Computed values

When full-Heusler FeCo2Ga(110) surface (8.0 Å film) is calculated with DFT-r2SCAN, the specific surface energy is 2.22 J/m^2.

When RhPt2Cu8(001) surface (space group C2/m, No. 12) (11.1 Å film) is calculated with DFT-HSE06 (remark: doubtful: it includes the strain energy of another functional's geometry), the specific surface energy is 1.74 J/m^2.

When K3NbO2S2(110) surface (space group Fmm2, No. 42) (10.3 Å film) is calculated with MACE-MPA-0 (machine-learned potential), the specific surface energy is 0.28 J/m^2.

We ran DFT-r2SCAN on Ti3VC2N2(010) surface (space group C2/m, No. 12) (7.5 Å film) and found that its specific surface energy is 3.06 J/m^2.

We ran DFT-HSE06 on the (100) surface of Rb2GeClBr3 (space group Immm) (5.2 Å film) and found that its specific surface energy is 0.08 J/m^2.

When BaNiSi(001) surface (space group Cmce, No. 64) (7.5 Å film) is calculated with MACE-MPA-0 (machine-learned potential), the specific surface energy is 0.98 J/m^2.

When Pd3Ag(0001) surface (space group P6_3/mmc, No. 194) (9.1 Å film) is calculated with r2SCAN+rVV10 (remark: doubtful: it includes the strain energy of another functional's geometry), the specific surface energy is 1.61 J/m^2.

We ran HSE03+SOC on BaIrIn2(001) surface (space group Cmcm, No. 63) (16.1 Å film) (remark: doubtful: it includes the strain energy of another functional's geometry) and found that its specific surface energy is 0.77 J/m^2.

When TaCu2Al(110) surface (space group P4mm, No. 99) (8.0 Å film) is calculated with DFT-r2SCAN, the specific surface energy is 2.08 J/m^2.

We ran DFT-PBEsol on the (010) surface of Ga3Al2P2Sb3 (space group Cm) (6.2 Å film) and found that its specific surface energy is 0.70 J/m^2.

When Rh5Cu(110) surface (space group C2/m, No. 12) (10.2 Å film) is calculated with PET-OMAD-S (machine-learned potential), the specific surface energy is 2.62 J/m^2.

We ran PET-OMAD-S (machine-learned potential) on the (100) surface of KAg2SbSe4 (space group I-42m) (17.5 Å film) (remark: doubtful: the cells may differ in a second way, such as a distortion that only some of them made, so their differences needn't come from the stated change) and found that its specific surface energy is 0.14 J/m^2.

When Hf3CoGe2(001) surface (space group Pnma, No. 62) (5.1 Å film) is calculated with PET-OMat-S (machine-learned potential), the specific surface energy is 1.58 J/m^2.

We ran rev-vdW-DF2 on ordered Ta2Ge0.5Si0.5(101) surface (space group P4/mcc, No. 124) (3.9 Å film) (remark: doubtful: it includes the strain energy of another functional's geometry) and found that its specific surface energy is 2.40 J/m^2.

When BaCuZn2(11-20) surface (space group R-3m, No. 166) (8.5 Å film) is calculated with DFT-r2SCAN, the specific surface energy is 0.76 J/m^2.

When Ta2Ru(001) surface (space group I4/mmm, No. 139) (14.5 Å film) is calculated with DFT-HSE06 (remark: doubtful: it includes the strain energy of another functional's geometry), the specific surface energy is 4.12 J/m^2.